Calculated properties

r2SCAN+U run on CoFeTa4O12 in No. 65, evaluated at temperature T = 300 K finished: lattice contribution to the thermal conductivity along a within one grain of size 100 nm = 4.7 W/(m·K), lattice thermal conductivity κL of an individual 100 nm crystallite along the b axis = 4.6 W/(m·K), phonon thermal conductivity in the c direction inside one 100 nm grain = 3.7 W/(m·K)